Calculated properties

1. InGaZnO4 with an amorphous structure, O atom (bonded to 2 In, 1 Ga and 1 Zn; 3.87 Å from the defect) at interstitial H (charge +1; as a hydroxyl; nearest metals Zn at 2.5 Å, In at 2.6 Å, Ga at 3.0 Å, In at 3.0 Å and In at 3.2 Å): LAK on r²SCAN geometries (remark: such values missed their lab check; a learned potential made the glass; includes a lasting rearrangement of the glass) quadrupole coupling C_Q of ¹⁷O -2.91 MHz